DFT results

Task: estimate the G0W0 from r2SCAN (with r2SCAN's spin-orbit coupling added) result for K2TeBr2Cl4 (P21/c).
Answer: computed least direct gap by G0W0 with spin-orbit coupling 4.11 eV and computed excess of the least direct gap over the band gap by G0W0 with spin-orbit coupling 0.18 eV

Task: estimate the r2SCAN+rVV10 result for Sm3TmO6 (R-3).
Answer: density 7.63 g/cm³ and energy above competing phases -2 meV/atom

Q: What does r²SCAN give for the neutral nitrogen vacancy in Zr3Zn3N (Fd-3m) (N-rich conditions)?
A: The formation energy is 4.42 eV.

Task: estimate the r2SCAN0 result for Sr8Zr7RuO24 (P-1).
Answer: computed band gap 3.33 eV

Task: estimate the r²SCAN result for Ca7TiIr16O48 (C2/m).
Answer: volume 12.4 Å³/atom

Q: What does r²SCAN give for LiMg3Zn (Cmcm)?
A: The density is 2.57 g/cm³, the energy above competing phases is 13 meV/atom, the cohesive energy is 1.74 eV/atom and the states at Fermi level is 0.23 per eV per atom.

Q: What does r²SCAN give for WSi35C36 (P3m1)?
A: The largest atomic moment is 0.73 μB, the magnetisation is 0.00 T and the lead of parallel spins over the best other order is -9 meV per magnetic atom.

Q: What does r²SCAN give for Ti6InBi (Amm2)?
A: The magnetic moment is 0.00 μB/atom.

Task: estimate the r2SCAN+rVV10 result for the (11-23) surface of Y2Rh3Al (R-3m).
Answer: work function 3.73 eV

Task: estimate the r2SCAN0 result for Ba7PtAl16O32 (P1).
Answer: volume 14.5 Å³/atom

Task: estimate the r²SCAN result for LaYNi10 (Pmmm).
Answer: energy of the cheapest swap of two unlike atoms 0.02 eV

Q: What does r²SCAN give for the (110) surface of V20RuSi4C7 (Cmm2)?
A: The surface energy is 2.61 J/m2.

Task: estimate the HSE result for CaBi2O6 (P-31m).
Answer: computed least direct gap 3.08 eV, computed band gap with spin-orbit coupling 2.86 eV, density 6.96 g/cm³ and energy above competing phases 36 meV/atom

Q: What does RPBE give for Mn3Co4Ge(1 0 0) (I4/mmm)?
A: The surface energy is 1.98 J/m2.

Measurements on Fe2O3 (haematite, R-3c) find a mean surface energy of 1.357 J/m² (surface free energy in vacuo).
Task: estimate the r2SCAN+U+rVV10 result for post-perovskite Fe2O3(0 1 1).
Answer: surface energy 1.08 J/m2

Task: estimate the r²SCAN result for Ta5Ga2C3(0001) (R-3m) (remark: on the Ta side of (0001), with the saddle 0.42 eV below the gas).
Answer: barrier to splitting gaseous H2O in r2SCAN 0.00 eV

Q: What does a fit to the RPA's screening (on r2SCAN's bands) give for calcite (CaCO3)?
A: The inverse range of the screening is 1.45 Å⁻¹.

Task: estimate the r2SCANh result for CaAg8Zn15Al8O32 (I-4).
Answer: formation energy -1.89 eV/atom

Q: What does r²SCAN give for sigma-phase Nb2Pt(2 0 1)?
A: The work function is 3.93 eV.

Q: What does r²SCAN give for In2SbAs (P-4m2)?
A: The formation energy is -0.29 eV/atom.

Q: What does r2SCAN+rVV10 give for ordered CdTe0.75Se0.25 (I-42m)?
A: The bulk modulus is 45 GPa.

Task: estimate the r²SCAN result for ZrTa3N6 (P21/m) (rich: N).
Answer: surface energy of the lowest termination of the easiest face at the N-rich limit 1.69 J/m² and work function of the lowest termination of the easiest face at the N-rich limit 5.88 eV

Q: What does band alignment in G0W0 (on r2SCAN's bands) give for Cd(HF2)2(0 1 1) (Fddd)?
A: The ionisation energy by G0W0 is 12.33 eV and the electron affinity by G0W0 is 3.03 eV.

Task: estimate the HSE result for CaCrP2O7 (P-1).
Answer: magnetic moment 0.00 μB/atom